Q: What does LDA give for Hf₂FePt₃ (R-3m) (remark: doubtful: it includes the strain energy of another functional's geometry)?
A: The ΔEf is -0.72 eV/atom.

Q: What does PBEsol give for YBiSc₈Ga₂N₁₂ (C2/m)?
A: The ΔEf is -1.36 eV/atom.

Q: What does MACE-MPA-0 (machine-learned potential) give for Bi₄PO₄Cl (C2/m)?
A: The ΔEf is -1.02 eV/atom.

Task: estimate the PBEsol result for Rh₂Cu₃Al₃ (P-6m2) (remark: doubtful: it includes the strain energy of another functional's geometry).
Answer: ΔEf -0.34 eV/atom